r²SCAN+rVV10 predicts that Ba2Bi [I4/mmm] has a volume per atom of 44 Å³ per atom.
r2SCAN gives TcRu3 [Pmm2, #25] a volume per atom of 14 Å³ per atom.